Calculated properties

RPBE//rev-vdW-DF2 run on MoOCl4* dissociation to MoCl4* + O* on B/Mo(321) with 16.2 B atoms/nm², 1.11 nm² cell (remark: the search may have missed a lower arrangement of the layer; the barrier may be far too high, as the top wasn't joined to the reactant; no saddle, as the path falls straight to the products) finished: energy of the proposed path's top relative to the gas-phase reactant = -1.14 eV
RPBE//rev-vdW-DF2 run on reaction Sc(Me-amd)Cp2* → Sc(Me-amd)(Cp)* + (Cp)* on Al/Sc-terminated Al3Sc(111) precovered with 2.5 CH3CH(CH2)CH3 per nm², 2.03 nm² cell, Me-amd: N,N'-dimethylacetamidinate (remark: the barrier may be far too high, as the path may not begin at the reactant's lowest pose; the barrier may be far too high, as the top wasn't joined to the reactant; any barrier to entering the layer is left out; no saddle, as the path falls straight to the products) finished: energy of the proposed path's top relative to the gas-phase reactant = 2.60 eV
r²SCAN+rVV10//rev-vdW-DF2 run on reaction AlH3(N(CH3)3)* → AlH3* + N(CH3)3* on Al/Ir-terminated IrAl(110) precovered with 15.6 Ir per nm², 1.02 nm² cell (remark: the same calculation in rev-vdW-DF2 missed its lab check on clean surfaces' barriers; no saddle, and the path may rise further) finished: energy of the proposed path's top relative to the gas-phase reactant = -2.52 eV
r²SCAN+rVV10//rev-vdW-DF2 run on SiH2I2* → SiH2I* + I* on Cl-precovered, Si-terminated tetragonal WSi2(112) (8.0 Cl/nm²), 1.24 nm² cell (remark: the same calculation in rev-vdW-DF2 missed its lab check on clean surfaces' barriers; the layer has a lower arrangement that the search missed; the surface itself rearranges; counts from the reactant's rearranged layer; the top may be too high, as its layer is in a higher form than the reactant's; may include a further rebuilding of the surface; no saddle, and the path may rise further) finished: energy of the proposed path's top relative to the gas-phase reactant = 2.36 eV
RPBE//rev-vdW-DF2 run on MoI4* → MoI3* + I* on Cl-precovered, Si-terminated tetragonal MoSi2(112) (8.1 Cl/nm²), 1.24 nm² cell (remark: the layer has a lower arrangement that the search missed; the surface itself rearranges; the layer rearranges into a higher form than its reference, and a lower one may exist; may include a further rebuilding of the surface; no saddle, and the path may rise further) finished: energy of the proposed path's top relative to the gas-phase reactant = 3.34 eV
r²SCAN+rVV10//rev-vdW-DF2 run on adsorbed Si2H6 → adsorbed SiH3SiH2 + adsorbed H on Ni/Si-terminated NiSi(111) bearing 1.3 iPr-amd ligands per nm², 1.54 nm² cell, iPr-amd: N,N'-diisopropylacetamidinate (remark: the same calculation in rev-vdW-DF2 missed its lab check on clean surfaces' barriers; the layer rearranges into a higher form than its reference, and a lower one may exist; the barrier may be far too high, as the top wasn't joined to the reactant; any barrier to entering the layer is left out; no saddle, as the path falls straight to the products) finished: energy of the proposed path's top relative to the gas-phase reactant = -0.44 eV
RPBE//rev-vdW-DF2 run on reaction AlCl3* → AlCl2* + Cl* on Al-terminated γ-TiAl(110) precovered with 3.7 CH3CH(CH3)O per nm², 1.37 nm² cell (remark: the layer rearranges into a higher form than its reference, and a lower one may exist; the search may have missed a lower arrangement of the layer; any barrier to entering the layer is left out; no saddle, as the path falls straight to the products) finished: energy of the proposed path's top relative to the gas-phase reactant = 0.67 eV
rev-vdW-DF2 run on reaction Al(CH3CH(CH2)CH3)3* → Al(CH3CH(CH2)CH3)2* + CH3CH(CH2)CH3* on Al/Ni-terminated NiAl(110) precovered with 7.3 CO per nm², 1.64 nm² cell (remark: this method missed its lab check on clean surfaces' barriers; the barrier may be far too high, as the top wasn't joined to the reactant; any barrier to entering the layer is left out; no saddle, as the path falls straight to the products) finished: energy of the proposed path's top relative to the gas-phase reactant = 0.03 eV
optB88-vdW//rev-vdW-DF2 run on reaction O2* → 2 O* on Al-terminated D023-ZrAl3(110) (remark: the same calculation in rev-vdW-DF2 missed its lab check; it probably has a faster way to split; no saddle, as the path falls straight to the products; a reactant or product has no intact minimum) finished: energy of the proposed path's top relative to the gas-phase reactant = -3.46 eV
RPBE//rev-vdW-DF2 run on splitting of surface-bound HCOOH into surface-bound COOH and H on the ruthenium (10-15) surface already carrying 1.8 cyclopentadienyl ligands per square nanometer, 1.69 nm² cell (remark: any barrier to entering the layer is left out; no saddle, as the path falls straight to the products) finished: energy of the proposed path's top relative to the gas-phase reactant = -0.43 eV
optB88-vdW//rev-vdW-DF2 run on surface step HCl_ads → Cl_ads + H_ads on Mo3Si(110) (Si-terminated) with 11.8 N per nm² preadsorbed, 1.35 nm² cell (remark: the same calculation in rev-vdW-DF2 missed its lab check on clean surfaces' barriers; the layer has a lower arrangement that the search missed; the surface itself rearranges; counts from the reactant's rearranged layer; the top may be too high, as its layer is in a higher form than the reactant's; may include a further rebuilding of the surface; the barrier may be far too high, as the top wasn't joined to the reactant; any barrier to entering the layer is left out; no saddle, as the path falls straight to the products) finished: energy of the proposed path's top relative to the gas-phase reactant = 0.26 eV
optB88-vdW//rev-vdW-DF2 run on decomposition of Co(CO)3(NO)* to Co(CO)2(NO)* + CO* on I-covered Co/Si-terminated CoSi(100) at 4.3 I/nm², 1.17 nm² cell (remark: the same calculation in rev-vdW-DF2 missed its lab check on clean surfaces' barriers; the barrier may be far too high, as the top wasn't joined to the reactant; any barrier to entering the layer is left out; no saddle, as the path falls straight to the products) finished: energy of the proposed path's top relative to the gas-phase reactant = -1.11 eV